Relaxed structures from a DFT study of Mn on Si's site at the perfect 60° dislocation in Si (Fd-3m)

They can include metastable forms and reference structures, such as a clean host or a free molecule. Learned potentials proposed many of the starting structures, and made any amorphous part.

The defect in the dipole's cell (MnSi575, charge -1, net moment 4 μB), relaxed in r2SCAN:
576
Lattice="18.2425 -18.9558 -1.0481 21.6862 18.9558 0.6063 0 0 15.3992" pbc="T T T"
Si 23.819 -0.401 -0.196
Si 25.956 0.451 -0.213
Si 17.621 -2.761 -0.063
Si 19.826 -16.199 0.012
Si 22.111 -15.401 0.024
Si 20.046 -6.723 0.05
Si 22.257 -5.926 0.046
Si 15.473 -3.598 0.006
Si 22.092 -3.56 -0.038
Si 24.297 -2.742 -0.027
Si 15.482 -15.433 0.067
Si 15.636 -13.082 0.136
Si 22.275 -13.033 0.072
Si 17.841 -12.251 0.089
Si 24.549 -12.269 0.112
Si 17.888 -9.891 0.107
Si 24.595 -9.874 0.108
Si 20.099 -9.086 0.082
Si 13.499 -6.834 0.145
Si 26.844 -6.645 0.114
Si 15.639 -5.951 0.086
Si 29.103 -3.312 0.068
Si 11.297 -3.181 0.14
Si 13.539 -9.152 0.175
Si 26.851 -9.072 0.166
Si 29.104 -5.767 0.171
Si 11.339 -9.883 0.343
Si 31.559 -2.639 0.33
Si 10.893 -0.933 0.33
Si 32.234 -0.324 0.441
Si 9.127 -6.144 0.482
Si 38.807 -0.422 0.519
Si 34.509 0.398 0.516
Si 6.913 -6.785 0.604
Si 9.144 -3.858 0.587
Si 34.949 2.733 0.73
Si 4.994 -2.747 0.757
Si 30.795 3.841 0.893
Si 33.024 6.768 0.88
Si 5.438 -0.411 0.97
Si 7.712 0.31 1.039
Si 1.154 0.413 0.978
Si 30.809 6.126 1.001
Si 29.049 0.908 1.13
Si 8.402 2.619 1.134
Si 28.596 9.865 1.141
Si 28.64 3.156 1.33
Si 10.842 3.289 1.343
Si 10.842 5.742 1.299
Si 26.438 6.815 1.334
Si 13.093 9.043 1.328
Si 26.397 9.134 1.307
Si 17.674 5.914 1.434
Si 24.293 5.939 1.393
Si 13.098 6.624 1.37
Si 19.885 6.712 1.431
Si 19.835 9.075 1.403
Si 15.344 9.862 1.381
Si 22.045 9.883 1.377
Si 22.096 12.241 1.398
Si 15.391 12.259 1.373
Si 17.669 13.022 1.42
Si 24.304 13.068 1.351
Si 24.462 15.42 1.421
Si 15.62 2.725 1.495
Si 22.307 2.749 1.536
Si 17.826 3.549 1.512
Si 24.456 3.586 1.469
Si 17.867 15.389 1.483
Si 20.142 16.189 1.489
Si 13.972 -0.457 1.672
Si 20.536 -0.412 1.721
Si 27.182 -0.295 1.731
Si 16.109 0.389 1.66
Si 22.714 0.406 1.724
Si 18.758 -15.398 1.948
Si 18.75 -3.569 1.878
Si 25.543 -3.497 1.924
Si 14.37 -2.808 1.924
Si 20.933 -2.761 1.865
Si 16.521 -16.237 1.971
Si 18.929 -13.038 2.003
Si 21.168 -12.237 1.998
Si 21.22 -9.869 2.006
Si 16.793 -9.099 2.037
Si 23.458 -9.078 2.022
Si 16.736 -6.745 2.012
Si 23.421 -6.698 1.983
Si 18.92 -5.929 1.966
Si 25.657 -5.882 2.018
Si 12.361 -3.91 2.045
Si 27.789 -2.61 1.957
Si 14.574 -12.264 2.069
Si 14.61 -9.927 2.096
Si 27.975 -9.916 2.112
Si 30.227 -6.612 2.137
Si 12.434 -6.192 2.122
Si 32.519 -5.877 2.247
Si 10.235 -9.165 2.306
Si 32.637 -3.489 2.283
Si 31.169 0.707 2.262
Si 10.229 -6.865 2.367
Si 34.992 -2.761 2.351
Si 35.502 -0.429 2.44
Si 8.128 -2.952 2.547
Si 37.773 0.382 2.459
Si 5.866 -5.964 2.553
Si 5.943 -3.638 2.649
Si 33.953 3.611 2.672
Si 10.847 -0.9 2.775
Si 31.748 2.932 2.76
Si 34.054 5.941 2.776
Si 2.197 -0.397 2.903
Si 4.484 0.406 2.94
Si 8.57 -0.67 2.959
Si 4.956 2.744 2.997
Si 29.715 6.826 2.976
Si 29.696 9.128 3.037
Si 7.302 3.467 3.061
Si 7.421 5.859 3.094
Si 27.55 6.043 3.239
Si 9.71 6.603 3.199
Si 11.964 9.906 3.225
Si 25.309 9.935 3.226
Si 12.149 2.624 3.323
Si 14.287 5.872 3.313
Si 16.52 6.694 3.348
Si 23.186 6.735 3.313
Si 16.481 9.074 3.315
Si 23.134 9.088 3.293
Si 18.721 9.861 3.33
Si 18.774 12.229 3.342
Si 25.346 12.261 3.261
Si 21.016 13.03 3.336
Si 25.558 2.796 3.408
Si 14.397 3.491 3.387
Si 21.17 3.559 3.44
Si 27.647 3.717 3.364
Si 21.004 5.918 3.361
Si 21.205 15.39 3.401
Si 23.445 16.221 3.379
Si 12.688 0.306 3.502
Si 18.988 2.75 3.457
Si 17.216 -0.424 3.625
Si 19.378 0.402 3.615
Si 23.925 -0.39 3.672
Si 26.096 0.484 3.667
Si 15.48 -3.603 3.848
Si 22.109 -3.552 3.808
Si 17.624 -2.768 3.789
Si 24.328 -2.738 3.826
Si 19.823 -16.196 3.862
Si 15.464 -15.433 3.903
Si 22.106 -15.393 3.872
Si 22.273 -13.027 3.921
Si 17.839 -12.252 3.936
Si 20.101 -9.084 3.93
Si 20.05 -6.719 3.895
Si 15.637 -5.958 3.941
Si 22.264 -5.921 3.895
Si 11.22 -3 3.855
Si 15.629 -13.078 3.974
Si 24.546 -12.263 3.96
Si 17.889 -9.891 3.955
Si 24.594 -9.87 3.957
Si 26.85 -9.07 4.018
Si 13.51 -6.875 4.049
Si 26.839 -6.643 3.972
Si 29.091 -5.757 4.039
Si 29.078 -3.307 3.978
Si 13.541 -9.185 4.054
Si 11.336 -9.908 4.198
Si 31.507 -2.641 4.197
Si 32.056 -0.303 4.21
Si 9.137 -6.098 4.32
Si 34.403 0.407 4.329
Si 6.923 -6.758 4.446
Si 9.137 -3.8 4.412
Si 38.808 -0.429 4.37
Si 5.025 -2.748 4.623
Si 34.921 2.733 4.564
Si 33.013 6.74 4.738
Si 1.136 0.419 4.82
Si 30.801 3.78 4.771
Si 5.543 -0.422 4.86
Si 30.799 6.079 4.863
Si 7.885 0.29 4.977
Si 8.436 2.627 4.995
Si 28.6 9.89 4.985
Si 26.426 6.855 5.129
Si 26.394 9.166 5.128
Si 10.858 3.301 5.201
Si 10.848 5.752 5.153
Si 24.291 5.953 5.231
Si 13.098 6.642 5.215
Si 13.085 9.07 5.174
Si 15.343 9.866 5.231
Si 22.048 9.879 5.229
Si 15.387 12.26 5.233
Si 24.311 13.063 5.212
Si 15.611 2.722 5.342
Si 28.715 2.98 5.322
Si 24.438 3.602 5.31
Si 17.672 5.91 5.286
Si 19.885 6.708 5.284
Si 19.836 9.072 5.255
Si 22.1 12.239 5.25
Si 17.664 13.019 5.269
Si 17.833 15.386 5.321
Si 24.486 15.417 5.285
Si 20.12 16.186 5.328
Si 22.296 2.756 5.376
Si 17.824 3.542 5.363
Si 13.841 -0.504 5.495
Si 20.541 -0.412 5.546
Si 16.008 0.375 5.495
Si 22.703 0.412 5.536
Si 18.748 -3.573 5.723
Si 20.926 -2.761 5.703
Si 27.241 -0.314 5.673
Si 16.505 -16.233 5.814
Si 18.749 -15.402 5.796
Si 21.165 -12.24 5.849
Si 23.417 -6.701 5.837
Si 18.927 -5.931 5.816
Si 12.29 -3.741 5.809
Si 25.534 -3.503 5.794
Si 14.374 -2.812 5.762
Si 18.925 -13.041 5.853
Si 14.591 -12.278 5.924
Si 21.217 -9.871 5.857
Si 16.798 -9.097 5.887
Si 23.456 -9.082 5.875
Si 16.744 -6.743 5.861
Si 12.386 -6.066 5.938
Si 25.652 -5.887 5.88
Si 27.784 -2.634 5.874
Si 14.627 -9.952 5.956
Si 27.975 -9.909 5.966
Si 30.22 -6.596 6.008
Si 10.239 -9.147 6.146
Si 32.514 -5.863 6.103
Si 32.628 -3.472 6.147
Si 10.22 -6.845 6.206
Si 34.984 -2.755 6.2
Si 31.368 0.65 6.231
Si 35.459 -0.417 6.255
Si 37.75 0.385 6.29
Si 5.884 -5.959 6.409
Si 8.19 -2.952 6.422
Si 29.089 0.881 6.411
Si 5.988 -3.629 6.514
Si 33.997 3.62 6.537
Si 31.81 2.933 6.637
Si 34.071 5.946 6.632
Si 2.177 -0.393 6.729
Si 4.445 0.418 6.747
Si 4.955 2.75 6.837
Si 29.707 6.847 6.816
Si 8.772 -0.727 6.917
Si 7.302 3.482 6.901
Si 7.42 5.87 6.94
Si 29.7 9.147 6.877
Si 9.709 6.611 7.048
Si 27.572 3.89 7.131
Si 27.502 6.172 7.058
Si 23.141 9.086 7.146
Si 11.962 9.917 7.081
Si 25.327 9.91 7.087
Si 25.364 12.246 7.117
Si 12.152 2.594 7.181
Si 25.541 2.821 7.234
Si 14.393 3.483 7.236
Si 14.283 5.868 7.159
Si 21.013 5.917 7.212
Si 16.515 6.691 7.197
Si 23.197 6.734 7.166
Si 16.477 9.072 7.164
Si 18.717 9.859 7.178
Si 18.769 12.227 7.191
Si 21.01 13.027 7.183
Si 21.193 15.387 7.236
Si 23.428 16.225 7.213
Si 18.993 2.749 7.307
Si 21.177 3.557 7.294
Si 17.217 -0.42 7.441
Si 12.752 0.279 7.424
Si 19.391 0.401 7.446
Si 23.806 -0.396 7.501
Si 25.929 0.487 7.47
Si 22.076 -3.559 7.647
Si 17.621 -2.762 7.633
Si 19.826 -16.199 7.708
Si 22.111 -15.401 7.722
Si 20.047 -6.723 7.749
Si 22.257 -5.924 7.748
Si 15.473 -3.598 7.704
Si 24.271 -2.739 7.663
Si 15.48 -15.434 7.768
Si 15.635 -13.083 7.835
Si 22.275 -13.032 7.771
Si 17.84 -12.251 7.788
Si 24.549 -12.267 7.813
Si 17.888 -9.892 7.806
Si 24.595 -9.872 7.811
Si 20.098 -9.087 7.781
Si 13.498 -6.835 7.844
Si 26.841 -6.64 7.833
Si 15.639 -5.951 7.785
Si 11.299 -3.18 7.841
Si 13.538 -9.152 7.874
Si 26.851 -9.068 7.874
Si 29.093 -5.747 7.925
Si 29.068 -3.287 7.911
Si 11.34 -9.883 8.042
Si 10.894 -0.932 8.03
Si 31.538 -2.636 8.093
Si 9.128 -6.144 8.182
Si 38.805 -0.423 8.21
Si 32.224 -0.324 8.158
Si 34.502 0.397 8.225
Si 6.913 -6.785 8.304
Si 9.145 -3.858 8.288
Si 34.946 2.732 8.432
Si 4.995 -2.747 8.455
Si 30.793 3.839 8.597
Si 33.023 6.767 8.58
Si 5.439 -0.411 8.668
Si 7.713 0.31 8.738
Si 1.153 0.413 8.672
Si 30.808 6.125 8.701
Si 8.402 2.62 8.833
Si 28.596 9.865 8.841
Si 29.037 0.902 8.86
Si 28.639 3.154 9.034
Si 10.843 3.291 9.041
Si 10.842 5.744 8.997
Si 26.437 6.817 9.035
Si 13.087 9.057 9.019
Si 26.397 9.135 9.008
Si 24.304 13.068 9.049
Si 17.675 5.914 9.132
Si 24.291 5.943 9.092
Si 13.096 6.633 9.059
Si 19.886 6.711 9.13
Si 19.835 9.075 9.102
Si 15.341 9.869 9.079
Si 22.046 9.88 9.076
Si 22.097 12.239 9.096
Si 15.383 12.267 9.089
Si 17.663 13.024 9.117
Si 24.463 15.419 9.118
Si 15.621 2.725 9.193
Si 22.303 2.752 9.236
Si 17.828 3.548 9.212
Si 24.451 3.593 9.167
Si 17.853 15.391 9.161
Si 20.134 16.189 9.171
Si 13.974 -0.458 9.372
Si 20.53 -0.411 9.419
Si 27.119 -0.251 9.401
Si 16.112 0.388 9.359
Si 22.705 0.41 9.423
Si 18.761 -15.399 9.645
Si 18.746 -3.569 9.575
Si 25.487 -3.487 9.607
Si 14.374 -2.808 9.624
Si 20.926 -2.76 9.559
Si 16.527 -16.236 9.669
Si 18.93 -13.038 9.702
Si 21.168 -12.238 9.697
Si 21.219 -9.87 9.705
Si 16.793 -9.099 9.736
Si 23.455 -9.08 9.725
Si 16.736 -6.745 9.711
Si 23.424 -6.697 9.686
Si 18.919 -5.929 9.665
Si 25.656 -5.877 9.735
Si 12.363 -3.909 9.745
Si 27.646 -2.522 9.726
Si 14.574 -12.264 9.768
Si 14.61 -9.927 9.795
Si 27.976 -9.921 9.817
Si 12.434 -6.191 9.822
Si 30.218 -6.625 9.88
Si 10.236 -9.165 10.006
Si 32.511 -5.864 9.963
Si 32.678 -3.473 10.023
Si 35.016 -2.763 10.042
Si 31.168 0.695 9.991
Si 10.229 -6.865 10.067
Si 35.519 -0.427 10.14
Si 8.127 -2.952 10.247
Si 37.782 0.381 10.153
Si 5.865 -5.964 10.252
Si 5.941 -3.637 10.349
Si 33.954 3.611 10.375
Si 10.847 -0.899 10.475
Si 31.749 2.927 10.461
Si 34.054 5.941 10.475
Si 2.195 -0.397 10.599
Si 4.482 0.405 10.637
Si 8.57 -0.67 10.659
Si 4.955 2.742 10.694
Si 29.715 6.826 10.676
Si 29.697 9.129 10.737
Si 7.301 3.465 10.76
Si 7.42 5.856 10.794
Si 27.549 6.045 10.941
Si 9.709 6.6 10.898
Si 11.969 9.901 10.923
Si 25.308 9.936 10.927
Si 12.149 2.625 11.022
Si 14.286 5.876 11.006
Si 16.52 6.694 11.045
Si 23.187 6.733 11.017
Si 16.48 9.074 11.012
Si 23.134 9.086 10.995
Si 18.72 9.862 11.027
Si 18.774 12.231 11.038
Si 25.345 12.262 10.96
Si 21.015 13.031 11.032
Si 25.547 2.81 11.111
Si 14.397 3.494 11.083
Si 21.171 3.561 11.142
Si 27.643 3.719 11.065
Si 21.004 5.92 11.062
Si 21.198 15.391 11.09
Si 23.44 16.22 11.072
Si 12.69 0.306 11.201
Si 18.989 2.75 11.158
Si 17.218 -0.423 11.327
Si 19.38 0.402 11.317
Si 23.912 -0.385 11.371
Si 26.072 0.506 11.364
Si 15.484 -3.603 11.55
Si 22.087 -3.552 11.508
Si 17.629 -2.767 11.492
Si 24.292 -2.737 11.519
Si 19.823 -16.199 11.561
Si 15.481 -15.42 11.603
Si 22.103 -15.399 11.571
Si 22.268 -13.036 11.62
Si 17.845 -12.247 11.636
Si 20.101 -9.083 11.629
Si 20.049 -6.719 11.595
Si 15.639 -5.958 11.641
Si 22.26 -5.92 11.594
Mn 29.178 -3.267 11.582
Si 11.221 -3 11.555
Si 15.637 -13.07 11.673
Si 24.538 -12.277 11.659
Si 17.89 -9.888 11.654
Si 24.585 -9.89 11.656
Si 26.831 -9.091 11.718
Si 13.511 -6.875 11.749
Si 26.853 -6.68 11.674
Si 13.542 -9.185 11.754
Si 29.077 -5.786 11.784
Si 11.336 -9.908 11.898
Si 32.146 -0.294 11.917
Si 9.136 -6.098 12.019
Si 31.605 -2.593 11.95
Si 34.447 0.441 12.032
Si 6.923 -6.758 12.146
Si 9.137 -3.799 12.112
Si 38.813 -0.429 12.068
Si 5.019 -2.748 12.322
Si 34.947 2.752 12.265
Si 33.013 6.74 12.438
Si 1.138 0.417 12.519
Si 30.801 3.78 12.469
Si 5.539 -0.423 12.559
Si 30.799 6.079 12.562
Si 7.882 0.289 12.676
Si 8.434 2.625 12.694
Si 28.599 9.89 12.685
Si 26.424 6.856 12.83
Si 26.393 9.167 12.828
Si 10.857 3.299 12.9
Si 10.848 5.749 12.851
Si 24.292 5.95 12.938
Si 13.1 6.635 12.912
Si 13.089 9.057 12.871
Si 15.344 9.863 12.929
Si 22.047 9.881 12.928
Si 22.098 12.241 12.949
Si 15.394 12.256 12.931
Si 24.309 13.064 12.911
Si 15.61 2.725 13.042
Si 28.716 2.973 13.017
Si 24.441 3.597 13.024
Si 17.671 5.91 12.985
Si 19.884 6.709 12.984
Si 19.834 9.074 12.954
Si 17.669 13.019 12.967
Si 17.851 15.385 13.018
Si 24.478 15.419 12.983
Si 20.129 16.185 13.025
Si 22.296 2.757 13.08
Si 17.824 3.542 13.063
Si 13.842 -0.503 13.196
Si 16.008 0.377 13.195
Si 22.705 0.414 13.24
Si 20.543 -0.412 13.252
Si 27.233 -0.318 13.35
Si 18.752 -3.571 13.431
Si 20.93 -2.76 13.414
Si 16.512 -16.232 13.514
Si 18.753 -15.402 13.497
Si 21.164 -12.242 13.549
Si 23.414 -6.707 13.534
Si 18.928 -5.93 13.517
Si 12.291 -3.741 13.508
Si 25.506 -3.514 13.475
Si 14.376 -2.812 13.462
Si 27.721 -2.639 13.485
Si 18.925 -13.042 13.553
Si 14.594 -12.276 13.624
Si 21.215 -9.874 13.557
Si 16.8 -9.096 13.587
Si 23.452 -9.088 13.571
Si 16.745 -6.741 13.562
Si 12.386 -6.066 13.638
Si 25.649 -5.899 13.562
Si 14.629 -9.951 13.656
Si 27.977 -9.92 13.661
Si 30.236 -6.655 13.682
Si 10.239 -9.147 13.846
Si 32.52 -5.865 13.794
Si 32.72 -3.469 13.831
Si 10.221 -6.845 13.906
Si 35.037 -2.759 13.917
Si 31.388 0.654 13.913
Si 35.484 -0.415 13.954
Si 37.764 0.386 13.993
Si 5.883 -5.959 14.108
Si 8.187 -2.951 14.12
Si 29.099 0.863 14.08
Si 5.984 -3.629 14.213
Si 34.001 3.624 14.235
Si 31.814 2.935 14.334
Si 34.073 5.949 14.332
Si 2.174 -0.393 14.431
Si 4.442 0.417 14.448
Si 4.954 2.748 14.537
Si 29.707 6.846 14.515
Si 8.77 -0.727 14.616
Si 7.3 3.479 14.601
Si 7.419 5.864 14.639
Si 29.7 9.146 14.576
Si 9.708 6.605 14.748
Si 27.573 3.886 14.826
Si 27.502 6.169 14.755
Si 23.14 9.088 14.846
Si 11.976 9.885 14.791
Si 25.326 9.911 14.787
Si 25.363 12.248 14.816
Si 12.151 2.593 14.88
Si 25.553 2.8 14.946
Si 14.392 3.484 14.937
Si 14.282 5.868 14.861
Si 21.012 5.918 14.913
Si 16.515 6.689 14.897
Si 23.196 6.735 14.869
Si 16.478 9.069 14.862
Si 18.717 9.86 14.878
Si 18.772 12.228 14.89
Si 21.011 13.029 14.883
Si 21.191 15.389 14.942
Si 23.426 16.225 14.916
Si 18.992 2.749 15.009
Si 21.176 3.558 14.996
Si 17.217 -0.419 15.143
Si 12.751 0.279 15.124
Si 19.392 0.402 15.149
